Calculated properties

r²SCAN run on La₃CoIn (C2/m) finished: abs. cross section per particle volume (small sphere in water, 400–700 nm) = 16 μm²/μm³, abs. cross section per particle volume (small sphere in water, 700–1350 nm) = 4.8 μm²/μm³